ZnF2(110) carrying one additional ZnF2 formula unit, ligand transfer F* + SiHCl(CH3)2 → Cl* + SiHF(CH3)2, which hands Cl to the added Zn atom (originally bonded to 5 F), 1.65 nm² cell by r²SCAN+rVV10 (remark: not checked against measurements; the product has a lower form) → reaction energy from the most strongly bound state found to the separated products 1.35 eV
hydrogen-terminated silicon (110) with one Si-H bond per top-layer atom, etch step (*Si)(*SiH)2Si• + IF5(g) → (*Si)(*SiH)2SiF + IF4(g) (the dangling bond taking F from IF5), 1.25 nm² cell by r²SCAN+rVV10 (remark: not checked against measurements; a state is metallic, and so sensitive to the k-mesh) → adsorbed product complex energy with respect to the isolated reactants -2.21 eV, energy required to desorb the volatile reaction product 0.52 eV
otherwise bare GaN(10-10) with its in-plane lattice constants changed by +1.5%, reaction H* + H* → H2(g) (recombinative desorption) at two bonded surface atoms (Ga-H and N-H), 1.35 nm² cell by RPBE//r²SCAN+rVV10 (remark: not checked against measurements) → ΔE to the non-interacting products (reaction energy) 1.55 eV, energy of reaction to the adsorbed products (desorption not included) 1.59 eV, E_des (product) -0.04 eV
splitting of chemisorbed AlH(CH3) into adsorbed Al(CH3) and a hydrogen adatom on Al-terminated Ni2Al3(10-11) by optB88-vdW//rev-vdW-DF2 (remark: this method puts whole depositions too far uphill) → reaction energy at infinite separation of the adsorbed species -0.17 eV
surface reaction Mo(OH)Cl4* + H* → MoCl4* + H2O* on the Si-terminated Mo5Si3(110) surface by optB88-vdW//rev-vdW-DF2 (remark: this method puts whole depositions too far uphill; a bond is so stretched that an adsorbate may be little more than its pieces) → reaction energy at infinite separation of the adsorbed species 0.64 eV
W(110) at a terrace loading of 0.9 F/nm², etch step *WO + *F → WOF(g) (the W is an adatom, and takes F from the terrace), 1.13 nm² cell by RPBE//r²SCAN+rVV10 (remark: not checked against measurements) → ΔE_rxn before desorption of the products -1.03 eV, ΔE_rxn with the product adsorbed in its lowest-energy form found -1.27 eV
α-Al2O3(0001) bearing 15.3 bridging OH per nm² (hydroxylated), reaction O-H* + (O)2InMe* → (O)3In* + CH4 (later ligand exchange; following O-H* + InMe3 → O-InMe2* + CH4 and then O-H* + O-InMe2* → (O)2InMe* + CH4; the grafted In is bonded to two O and one OH of the surface), 1.37 nm² cell by rev-vdW-DF2//r²SCAN+rVV10 (remark: not checked against measurements) → E(separated products) − E(initial state) 1.35 eV, ΔEr to the adsorbed state, before desorption 1.14 eV, energy cost of releasing the product molecule from the surface into the gas phase 0.21 eV
SiH3Cl(ads) → SiH3(ads) + Cl(ads) on Si-terminated NbSi2(10-12), CH3-precovered at 7.8 nm⁻², 1.53 nm² cell by RPBE//rev-vdW-DF2 (remark: not checked against measurements; the surface itself rearranges; the layer rearranges into a higher form than its reference, and a lower one may exist; may include a further rebuilding of the surface) → reaction energy at infinite separation of the adsorbed species -0.23 eV
the reaction CCC* → C2* + C* on Al/Cu-terminated η2-CuAl(001) (axes b < c < a) by optB88-vdW//rev-vdW-DF2 (remark: not checked against measurements) → reaction energy at infinite separation of the adsorbed species -0.13 eV
amorphous SiO2 with a surface OH concentration of 4.1 per nm², reaction O-H* + O-B(OH)2* → (O)2B(OH)* + H2O (condensation; following O-H* + BCl3 → O-BCl2* + HCl and then O-BCl2* + H2O → O-BCl(OH)* + HCl and then O-BCl(OH)* + H2O → O-B(OH)2* + HCl; the grafted B is bonded to one O of the surface), 1.45 nm² cell by ωB97M-V//r²SCAN+rVV10 with a CCSD(T) cluster correction (remark: not checked against measurements; one patch of a glass that a learned potential made) → ΔE to the non-interacting products (reaction energy) 0.30 eV, energy of reaction to the adsorbed products (desorption not included) -0.12 eV, E_des (product) 0.41 eV
the reaction cyclo[CH(CH3)CH2N(CH3)2SiHO]* → SiHN(CH2CH(CH3)(O))(CH3)2* on Ni(111) by RPBE//rev-vdW-DF2 (remark: not checked against measurements) → reaction energy at infinite separation of the adsorbed species 1.30 eV
silicon-rich amorphous SiN:H containing 13 at.% hydrogen (modeled as Si52N56H16), reaction Si-Si + H2 → Si-H + H-Si of one molecule with one Si-Si bond, at one 2.26 Å bond picked for a low transition state, with the attacked Si bonded to 3 N and 1 Si, and the leaving Si to 3 N and 1 Si at angles of 96°, 109° and 122° to the bond by r²SCAN+rVV10 (remark: this method missed its lab check on reaction energies; the glass is a bond-switching model) → energy change on reaction, starting from the free gas and the gas-free glass (negative when favoured) -0.18 eV